Calculated properties

YCo2Ga2 [I4/mmm] was studied in MACE-MPA-0 (machine-learned potential), where its lowest optical phonon frequency at Γ (imaginary shown as negative) equals 88.96 cm⁻¹.

Ge₂Hf₂Ru [No. 127] was studied in SevenNet-0 (machine-learned potential), where its lowest optical phonon frequency at Γ (imaginary shown as negative) equals 13.19 cm⁻¹.

Within PBEsol, HfTi4N4 [I4/m] is found to have a lowest optical phonon frequency at Γ (imaginary shown as negative) of 151.0 cm⁻¹.

Within EAM (force field), NiTi₂W [No. 123] is found to have a lowest optical phonon frequency at Γ (imaginary shown as negative) of 137.4 cm⁻¹.